Simulation summary

Compound  Space group  System  measured  Method  Remark  Result
orthorhombic LaYO<sub>3</sub>  Pnma, orthorhombic  under 3 GPa  -  DFT-PBEsol  without LO-TO splitting  highest zone-center phonon frequency 618 cm⁻¹
V<sub>3</sub>Cr<sub>7</sub>W<sub>2</sub> intermetallic  Immm, orthorhombic  -  -  DFT (r2SCAN)  -  density 9.746 g/cm³; mean distance to the nearest neighbour 2.503 Å; lattice constant a 4.147 Å; lattice constant b 5.860 Å; lattice constant c 12.40 Å; mean distance from W to its 8 nearest neighbours 2.552 Å
alpha-NaCoO<sub>2</sub>  -  -  a = 2.88, c = 15.58 Å (rhombohedral, ABCABC oxygen packing, powder)  DFT (r2SCAN)  -  density 5.098 g/cm³; mean distance to the nearest neighbour 2.026 Å; lattice constant a 2.882 Å; lattice constant c 15.48 Å; mean distance from Na to its 6 nearest neighbours 2.306 Å
Lu<sub>2</sub>Zr<sub>2</sub>Ag intermetallic  I4/mmm, tetragonal  -  -  BEEF-vdW  -  volume 24.2 Å³ per atom
TaNbAs<sub>4</sub> (tantalum niobium arsenide)  Cm, monoclinic  uniaxial [001] strain of +1.5%  -  GAM  -  energy relative to the unstrained cell 2.398 meV/atom; uniaxial stress, positive in tension 3.142 GPa
Y<sub>4</sub>HfZr<sub>3</sub>Sb<sub>4</sub> (yttrium hafnium zirconium antimonide)  C2/m, monoclinic  -  -  GAM  -  formation energy -0.56 eV per atom
cubic perovskite SrSiO<sub>3</sub>  -  uniaxial [110] strain of -0.8%  unstrained SrSiO3 (monoclinic): refractive index 1.599 (at 589 nm, smaller of two listed indices)  HSE06+BSE  -  refractive index at 589 nm with excitons 1.981
Au2Al2Se3Te  C2  -  -  DFT (r2SCAN)  -  mean electron effective mass 0.18 electron masses